Simulation summary

Within r2SCAN+rVV10 shifted to the HSE06 gap, SbS₂H (Pnma) is found to have a refractive index at 589 nm for light polarized along a of 2.83, an index of refraction for b-polarized light (589 nm) of 3.54 and a nc(589 nm) of 3.27.
Within r2SCAN+U, Sr3FeSn2O9 (P-3m1) is found to have a shortest Fe–O distance of 1.94 Å, a shortest Sn–O distance of 2.01 Å and a shortest Sr–O distance of 2.77 Å.
Mo₃Se₄S₂ (P3m1) was studied in r2SCAN+rVV10, where its electron effective mass m* equals 0.62 m0.
Within r²SCAN, Y8P3OSe4 (R-3m) is found to have a spectral width of the indefinite-permittivity range of 0.00 eV and a mean ε2 over 800–2500 nm (interband only, no Drude term) of 14.
Within r²SCAN, RbTeF5 (Pnma) is found to have a ΔEf of -2.58 eV atom⁻¹.
YAl2CmO6 (Imm2) was studied in r²SCAN, where its ΔEf equals -3.54 eV atom⁻¹.
Within r²SCAN, Zn₂Pt₂Ta (Cmmm) is found to have a minimum Zn–Zn interatomic distance of 2.42 Å, a shortest Ta–Zn distance of 2.70 Å and a shortest Pt–Zn distance of 2.74 Å.
Within r2SCAN+rVV10, AgPt₃Ba₂Sb₄ (P4̄m2) is found to have an intensity reflection coefficient at 450 nm of 40 %, an intensity reflection coefficient at 550 nm of 38 %, an intensity reflection coefficient at 633 nm of 42 % and an intensity reflection coefficient at 650 nm of 44 %.
Within r2SCAN+U, Sr2MnPtO6 (I4/m) is found to have a Sr 4d partial density of states at the Fermi level per eV per Sr atom of 0.034, a Mn 3d partial density of states at the Fermi level per eV per Mn atom of 0.18, a Pt 5d partial density of states at the Fermi level per eV per Pt atom of 0.91 and an O 2p partial density of states at the Fermi level per eV per O atom of 0.27.
AlLiSbS₄ (Imma) was studied in r²SCAN, where its shortest Li–S distance equals 2.40 Å, its shortest Al–S distance equals 2.43 Å and its shortest Sb–S distance equals 2.62 Å.
SnAg₃Mg₃ (P6₃/m) was studied in r²SCAN, where its real part of the dielectric constant at a wavelength of 633 nm equals -21 and its imaginary part of the dielectric constant at a wavelength of 633 nm equals 26.
C₇H₅IO (P2₁2₁2₁) was studied in r2SCAN+rVV10, where its Vzz(O) equals -17.6 ×10²¹ V/m², its EFG asymmetry (O) equals 0.31, its magnitude of CQ(O) equals 10.9 MHz, its O NQR frequency ν_NQR (highest line) equals 3.20 MHz, its Vzz(I) equals 111 ×10²¹ V/m² and its EFG asymmetry (I) equals 0.14.